Simulation summary

[scalar-relativistic r²SCAN] isolated neutral V–Ag atom pair, lowest electronic state found, spin-unrestricted: number of spin-up minus spin-down electrons with the atoms 2 Å apart = 4, number of spin-up minus spin-down electrons with the atoms 2.2 Å apart = 4, number of spin-up minus spin-down electrons with the atoms 2.4 Å apart = 4
[scalar-relativistic r²SCAN] isolated neutral Sn–Au atom pair, lowest electronic state found, spin-unrestricted: number of spin-up minus spin-down electrons with the atoms 0.4 Å apart = 1, number of spin-up minus spin-down electrons with the atoms 0.45 Å apart = 1, number of spin-up minus spin-down electrons with the atoms 0.5 Å apart = 1, number of spin-up minus spin-down electrons with the atoms 0.7 Å apart = 1, number of spin-up minus spin-down electrons with the atoms 0.8 Å apart = 1, number of spin-up minus spin-down electrons with the atoms 0.9 Å apart = 1
[scalar-relativistic Hartree-Fock] an isolated pair of neutral Y and Ag atoms, lowest electronic state found, spin-unrestricted (remark: unlike r2SCAN's): number of spin-up minus spin-down electrons with the atoms 0.3 Å apart = 4, number of spin-up minus spin-down electrons with the atoms 0.5 Å apart = 4, number of spin-up minus spin-down electrons with the atoms 0.7 Å apart = 4, number of spin-up minus spin-down electrons with the atoms 2 Å apart = 2, number of spin-up minus spin-down electrons with the atoms 2.2 Å apart = 2, number of spin-up minus spin-down electrons with the atoms 2.4 Å apart = 2
[scalar-relativistic r²SCAN] an isolated pair of neutral Ge and Cd atoms, lowest electronic state found, spin-unrestricted: number of spin-up minus spin-down electrons with the atoms 2.4 Å apart = 2
[scalar-relativistic LDA] isolated neutral Cl–W atom pair, lowest electronic state found, spin-unrestricted (remark: unlike r2SCAN's): number of spin-up minus spin-down electrons with the atoms 0.6 Å apart = 1, number of spin-up minus spin-down electrons with the atoms 0.8 Å apart = 1, number of spin-up minus spin-down electrons with the atoms 1.8 Å apart = 3
[scalar-relativistic r²SCAN] isolated neutral Cl–Br atom pair, lowest electronic state found, spin-unrestricted: number of spin-up minus spin-down electrons with the atoms 0.2 Å apart = 2, number of spin-up minus spin-down electrons with the atoms 0.25 Å apart = 2, number of spin-up minus spin-down electrons with the atoms 0.3 Å apart = 2, number of spin-up minus spin-down electrons with the atoms 0.35 Å apart = 2, number of spin-up minus spin-down electrons with the atoms 0.4 Å apart = 2, number of spin-up minus spin-down electrons with the atoms 0.45 Å apart = 2
[scalar-relativistic PBE0] isolated neutral Rh–In atom pair, lowest electronic state found, spin-unrestricted (remark: unlike r2SCAN's): number of spin-up minus spin-down electrons with the atoms 0.4 Å apart = 2
[scalar-relativistic r²SCAN] an isolated pair of neutral Li and Te atoms, lowest electronic state found, spin-unrestricted: number of spin-up minus spin-down electrons with the atoms 1.4 Å apart = 1, number of spin-up minus spin-down electrons with the atoms 1.5 Å apart = 1, number of spin-up minus spin-down electrons with the atoms 1.6 Å apart = 1, number of spin-up minus spin-down electrons with the atoms 1.8 Å apart = 1, number of spin-up minus spin-down electrons with the atoms 2 Å apart = 1
[scalar-relativistic r²SCAN] isolated neutral S–Tc atom pair, lowest electronic state found, spin-unrestricted: number of spin-up minus spin-down electrons with the atoms 0.25 Å apart = 1, number of spin-up minus spin-down electrons with the atoms 0.3 Å apart = 1, number of spin-up minus spin-down electrons with the atoms 0.35 Å apart = 3, number of spin-up minus spin-down electrons with the atoms 0.4 Å apart = 3, number of spin-up minus spin-down electrons with the atoms 0.45 Å apart = 3, number of spin-up minus spin-down electrons with the atoms 0.5 Å apart = 3
[scalar-relativistic LDA] isolated neutral Nb–Sb atom pair, lowest electronic state found, spin-unrestricted (remark: unlike r2SCAN's): number of spin-up minus spin-down electrons with the atoms 0.4 Å apart = 0.00, number of spin-up minus spin-down electrons with the atoms 0.45 Å apart = 0.00
[scalar-relativistic LDA] isolated neutral F–Zr atom pair, lowest electronic state found, spin-unrestricted (remark: unlike r2SCAN's): number of spin-up minus spin-down electrons with the atoms 0.7 Å apart = 1, number of spin-up minus spin-down electrons with the atoms 1.2 Å apart = 1, number of spin-up minus spin-down electrons with the atoms 1.5 Å apart = 1, number of spin-up minus spin-down electrons with the atoms 1.6 Å apart = 1
[scalar-relativistic LDA] Fe + Fe system (two neutral atoms in free space), lowest electronic state found, spin-unrestricted (remark: unlike r2SCAN's): number of spin-up minus spin-down electrons with the atoms 0.35 Å apart = 0.00, number of spin-up minus spin-down electrons with the atoms 1.3 Å apart = 0.00, number of spin-up minus spin-down electrons with the atoms 2 Å apart = 6
[scalar-relativistic ωB97M-V] an isolated pair of neutral I and Ir atoms, lowest electronic state found, spin-unrestricted (remark: unlike r2SCAN's): number of spin-up minus spin-down electrons with the atoms 0.4 Å apart = 0.00, number of spin-up minus spin-down electrons with the atoms 1.2 Å apart = 0.00
[scalar-relativistic ωB97M-V] isolated neutral Fe–Au atom pair, lowest electronic state found, spin-unrestricted (remark: unlike r2SCAN's): number of spin-up minus spin-down electrons with the atoms 1.5 Å apart = 3
[scalar-relativistic MP2] isolated neutral Kr–Ta atom pair, lowest electronic state found, spin-unrestricted (remark: unlike r2SCAN's): number of spin-up minus spin-down electrons with the atoms 2.2 Å apart = 3, number of spin-up minus spin-down electrons with the atoms 2.4 Å apart = 3
[scalar-relativistic r²SCAN] isolated neutral Sc–Pb atom pair, lowest electronic state found, spin-unrestricted (remark: spin-contaminated, so the true ground state's may differ): number of spin-up minus spin-down electrons with the atoms 2.4 Å apart = 1, number of spin-up minus spin-down electrons with the atoms 2.6 Å apart = 1
[scalar-relativistic r²SCAN] isolated neutral Na–Cr atom pair, lowest electronic state found, spin-unrestricted: number of spin-up minus spin-down electrons with the atoms 1.6 Å apart = 5, number of spin-up minus spin-down electrons with the atoms 1.8 Å apart = 5, number of spin-up minus spin-down electrons with the atoms 2 Å apart = 5
[scalar-relativistic r²SCAN] isolated neutral Sn–Hg atom pair, lowest electronic state found, spin-unrestricted: number of spin-up minus spin-down electrons with the atoms 0.9 Å apart = 0.00, number of spin-up minus spin-down electrons with the atoms 1 Å apart = 0.00, number of spin-up minus spin-down electrons with the atoms 1.1 Å apart = 0.00, number of spin-up minus spin-down electrons with the atoms 1.2 Å apart = 2, number of spin-up minus spin-down electrons with the atoms 1.3 Å apart = 2, number of spin-up minus spin-down electrons with the atoms 1.4 Å apart = 2
[scalar-relativistic r²SCAN] an isolated pair of neutral Tc and Tl atoms, lowest electronic state found, spin-unrestricted: number of spin-up minus spin-down electrons with the atoms 1.5 Å apart = 2, number of spin-up minus spin-down electrons with the atoms 1.6 Å apart = 2, number of spin-up minus spin-down electrons with the atoms 1.8 Å apart = 4, number of spin-up minus spin-down electrons with the atoms 2 Å apart = 4
[scalar-relativistic r²SCAN] isolated neutral Ga–Ir atom pair, lowest electronic state found, spin-unrestricted (remark: spin-contaminated, so the true ground state's may differ): number of spin-up minus spin-down electrons with the atoms 1.5 Å apart = 0.00
[scalar-relativistic PBE0] isolated neutral Y–Rh atom pair, lowest electronic state found, spin-unrestricted (remark: unlike r2SCAN's): number of spin-up minus spin-down electrons with the atoms 0.5 Å apart = 0.00
[scalar-relativistic LDA] isolated neutral Zr–Xe atom pair, lowest electronic state found, spin-unrestricted (remark: unlike r2SCAN's): number of spin-up minus spin-down electrons with the atoms 2.2 Å apart = 2, number of spin-up minus spin-down electrons with the atoms 2.4 Å apart = 2
[scalar-relativistic ωB97M-V] isolated neutral S–Br atom pair, lowest electronic state found, spin-unrestricted (remark: unlike r2SCAN's): number of spin-up minus spin-down electrons with the atoms 0.3 Å apart = 1, number of spin-up minus spin-down electrons with the atoms 0.5 Å apart = 3
[scalar-relativistic r²SCAN] isolated neutral Cl–Pd atom pair, lowest electronic state found, spin-unrestricted: number of spin-up minus spin-down electrons with the atoms 0.6 Å apart = 1, number of spin-up minus spin-down electrons with the atoms 0.7 Å apart = 1, number of spin-up minus spin-down electrons with the atoms 0.8 Å apart = 1, number of spin-up minus spin-down electrons with the atoms 0.9 Å apart = 1, number of spin-up minus spin-down electrons with the atoms 1 Å apart = 1, number of spin-up minus spin-down electrons with the atoms 1.1 Å apart = 1
[scalar-relativistic r²SCAN] isolated neutral Ge–Rh atom pair, lowest electronic state found, spin-unrestricted: number of spin-up minus spin-down electrons with the atoms 1.3 Å apart = 1, number of spin-up minus spin-down electrons with the atoms 1.4 Å apart = 1, number of spin-up minus spin-down electrons with the atoms 1.5 Å apart = 1, number of spin-up minus spin-down electrons with the atoms 1.6 Å apart = 1, number of spin-up minus spin-down electrons with the atoms 1.8 Å apart = 1, number of spin-up minus spin-down electrons with the atoms 2 Å apart = 1
[scalar-relativistic r²SCAN] isolated neutral Hf–Bi atom pair, lowest electronic state found, spin-unrestricted: number of spin-up minus spin-down electrons with the atoms 2.2 Å apart = 1, number of spin-up minus spin-down electrons with the atoms 2.4 Å apart = 1
[scalar-relativistic Hartree-Fock] isolated neutral He–In atom pair, lowest electronic state found, spin-unrestricted (remark: unlike r2SCAN's): number of spin-up minus spin-down electrons with the atoms 0.7 Å apart = 3, number of spin-up minus spin-down electrons with the atoms 0.8 Å apart = 3
[scalar-relativistic r²SCAN] an isolated pair of neutral O atoms, lowest electronic state found, spin-unrestricted (remark: spin-contaminated, so the true ground state's may differ): number of spin-up minus spin-down electrons with the atoms 0.25 Å apart = 2
[scalar-relativistic r²SCAN] Os + Os system (two neutral atoms in free space), lowest electronic state found, spin-unrestricted: number of spin-up minus spin-down electrons with the atoms 1.6 Å apart = 2, number of spin-up minus spin-down electrons with the atoms 1.8 Å apart = 2, number of spin-up minus spin-down electrons with the atoms 2 Å apart = 4
[scalar-relativistic ωB97M-V] isolated neutral Be–S atom pair, lowest electronic state found, spin-unrestricted (remark: unlike r2SCAN's): number of spin-up minus spin-down electrons with the atoms 0.07 Å apart = 0.00
[scalar-relativistic PBE0] an isolated pair of neutral Rb and I atoms, lowest electronic state found, spin-unrestricted (remark: unlike r2SCAN's): number of spin-up minus spin-down electrons with the atoms 1.4 Å apart = 0.00
[scalar-relativistic CCSD(T)] isolated neutral Hf–Pt atom pair, lowest electronic state found, spin-unrestricted (remark: unlike r2SCAN's): number of spin-up minus spin-down electrons with the atoms 1.4 Å apart = 0.00